At the r²SCAN+rVV10 shifted to the HSE06 gap level, Na₃PuCl₈ (P2) shows a calculated offset of the absorption onset above the band gap of 0.18 eV, a direct absorption onset at α = 10 μm⁻¹ of 2.99 eV, an α_dir(589 nm) of 0.00 per μm and an ideal PCE at 0.5 μm absorber thickness (direct transitions only) of 7.1 %.

At the r²SCAN shifted to the HSE06 gap level, Na₃PSe₃S (R3c) shows a calculated offset of the absorption onset above the band gap of 1.16 eV, a direct absorption onset at α = 10 μm⁻¹ of 4.23 eV, an α_dir(589 nm) of 0.00 per μm and an ideal PCE at 0.5 μm absorber thickness (direct transitions only) of 2.0 %.

According to r²SCAN shifted to the HSE06 gap, RbNi₂S₃ (R3̄m) has a calculated offset of the absorption onset above the band gap of 0.06 eV, a direct absorption onset at α = 10 μm⁻¹ of 1.77 eV, an α_dir(589 nm) of 15 per μm and an ideal PCE at 0.5 μm absorber thickness (direct transitions only) of 30.2 %.

According to r²SCAN shifted to the HSE06 gap + spin-orbit coupling, ordered Cs₀.₅Rb₀.₅TlTe (P3̄m1) has a calculated offset of the absorption onset above the band gap of 0.24 eV, a direct absorption onset at α = 10 μm⁻¹ of 2.01 eV, an α_dir(589 nm) of 15 per μm and an ideal PCE at 0.5 μm absorber thickness (direct transitions only) of 24.0 %.

At the r²SCAN+rVV10 shifted to the HSE06 gap level, Sr₂CaBiP (P4/mmm) shows a calculated offset of the absorption onset above the band gap of 0.15 eV, a direct absorption onset at α = 10 μm⁻¹ of 1.38 eV, an α_dir(589 nm) of 27 per μm and an ideal PCE at 0.5 μm absorber thickness (direct transitions only) of 5.1 %.

At the r²SCAN shifted to the HSE06 gap level, Sr3EuZr4O12 (Pm) shows a calculated offset of the absorption onset above the band gap of 0.11 eV, a direct absorption onset at α = 10 μm⁻¹ of 6.27 eV, an α_dir(589 nm) of 2.0 per μm and an ideal PCE at 0.5 μm absorber thickness (direct transitions only) of 20.2 %.

According to r²SCAN+rVV10 shifted to the HSE06 gap, Cd₄MnSe₅ (I4̄) has a calculated offset of the absorption onset above the band gap of 0.02 eV, a direct absorption onset at α = 10 μm⁻¹ of 3.06 eV, an α_dir(589 nm) of 4.3 per μm and an ideal PCE at 0.5 μm absorber thickness (direct transitions only) of 25.6 %.

According to r²SCAN+rVV10 shifted to the HSE06 gap, ordered BaSe₁.₅S₀.₅ (P1) has a calculated offset of the absorption onset above the band gap of 0.39 eV, a direct absorption onset at α = 10 μm⁻¹ of 2.28 eV, an α_dir(589 nm) of 1.1 per μm and an ideal PCE at 0.5 μm absorber thickness (direct transitions only) of 16.4 %.

At the r²SCAN shifted to the HSE06 gap level, Cu₂SiS₃ (Cmc2₁) shows a calculated offset of the absorption onset above the band gap of 0.41 eV, a direct absorption onset at α = 10 μm⁻¹ of 3.17 eV, an α_dir(589 nm) of 0.00 per μm and an ideal PCE at 0.5 μm absorber thickness (direct transitions only) of 6.8 %.

According to r²SCAN+U shifted to the HSE06 gap, Cu₂Fe₃V(PO₄)₆ (P1) has a calculated offset of the absorption onset above the band gap of 0.07 eV, a direct absorption onset at α = 10 μm⁻¹ of 3.16 eV, an α_dir(589 nm) of 0.00 per μm and an ideal PCE at 0.5 μm absorber thickness (direct transitions only) of 12.3 %.

At the r²SCAN+rVV10 shifted to the HSE06 gap level, Rb₃Bi₂ScSe₆ (C2/m) shows a calculated offset of the absorption onset above the band gap of 0.50 eV, a direct absorption onset at α = 10 μm⁻¹ of 2.77 eV, an α_dir(589 nm) of 0.00 per μm and an ideal PCE at 0.5 μm absorber thickness (direct transitions only) of 7.0 %.

According to r²SCAN+rVV10 shifted to the HSE06 gap, CsC3N3Se3 (C2/c) has a calculated offset of the absorption onset above the band gap of 0.05 eV, a direct absorption onset at α = 10 μm⁻¹ of 2.55 eV, an α_dir(589 nm) of 0.00 per μm and an ideal PCE at 0.5 μm absorber thickness (direct transitions only) of 14.5 %.